{"formula": "β-Si3N4(0001) with 6.0 NH2 and 6.0 NH per nm²", "case": "band of the N-C stretch of CH3 bonded to N (the 3rd highest in wavenumber of 3 such; 2 modes per cell) at the reacting site after the step N-H* + Hf(NEtMe)4 → N-Hf(NEtMe)3* + HNEtMe, 1.5 nm² cell", "xc": "DFT (PBEsol)", "remark": "the product may have lower forms", "mean length of the stretching bonds [Å]": 1.452}
{"formula": "clean Si(001)-2×1", "case": "band of the Si-H stretch of SiH bonded to three Si (one mode per cell) at the reacting site after the step SiH4(g) → SiH3* + H* (at the two atoms of one dimer (bare Si and bare Si)), 2.4 nm² cell", "xc": "r²SCAN+rVV10", "remark": "the product may have lower forms", "mean length of the stretching bonds [Å]": 1.492, "Cartesian force constant between the bond's two atoms (along the bond) [eV/Å²]": 16.1}